Simulation summary

Calculations on BaIrPtS$_5$O (P1) with DFT-LDA (remark: doubtful: it includes the strain energy of another functional's geometry) yield an energy of mixing from BaIrPtO6 and BaIrPtS6 in the P312 structure of -62.79 meV/atom.